We ran HSE06 ΔSCF on r²SCAN+rVV10 geometries on a surface Hf atom (bonded to 6 O, and to O of the adsorbate; 3.2 Å below the adsorbate-free surface's top heavy atom) beside intact adsorbed HCOOH on amorphous HfO2 with 6.7 OH per nm² (coverage 0.84 per nm²) (remark: its lab check passed, but had no case like this; one small patch, and a learned potential made the glass; its calibration, in a metal, may not carry over; at best metastable, as a reacted form is lower; less sure for a transition metal in a compound) and found that its EB(Hf 4f7/2) (adsorbate-free surface E_vac = 0, calibrated to one experimental line) is 20.92 eV.